Calculated properties

Q: What does MACE-MPA-0 (machine-learned potential) give for CaBe2Ge2-type Pt₂SrAs₂ (under biaxial strain of -3% in the (001) plane)?
A: The volume is 20.0 Å³ per atom.

Q: What does MACE-MPA-0 (machine-learned potential) give for Nb₂AsP (space group Cc) (under biaxial strain of +0.8% in the (001) plane)?
A: The energy relative to the unstrained cell is 2.366 meV/atom and the mean in-plane stress, positive in tension is 2.824 GPa.

Q: What does DFT-PBE give for a nanosheet of MoS₂ (moly disulfide)?
A: The lowest optical phonon at the zone centre (negative if imaginary) is 276.1 cm⁻¹.

Q: What does AM05 give for AlNb₄N₅ (space group C2/m) ((100)-plane biaxial strain: -3%, cell clamped out of plane)?
A: The theoretical band gap is 0.00 eV.

Q: What does DFT-PBE give for hexagonal molybdenum monophosphide ((0001)-plane biaxial strain: -2.4%, cell clamped out of plane)?
A: The density of states within about 0.2 eV of the Fermi level is 0.355 states/eV per atom, the mean Fermi velocity is 6.687 10⁵ m/s, the energy relative to the unstrained cell is 26.27 meV/atom and the mean in-plane stress, positive in tension is -12.49 GPa.

Task: estimate the DFT-PBE result for Co₆Tm₆Sb₁₇ (space group I4̄3m).
Answer: energy of formation -0.24 eV per atom

Task: estimate the DFT-PBE result for Mo₂HfN₃ (space group C2/m) (C2/m ordered phase, 33% dissimilar pairs).
Answer: volume 10.7 Å³ per atom

Task: estimate the DFT-PBE result for NbTaN₂ (space group Imm2).
Answer: lattice constant a 2.956 Å, lattice constant b 5.782 Å, lattice constant c 5.119 Å, density 11.46 g/cm³ and mean distance to the nearest neighbour 2.235 Å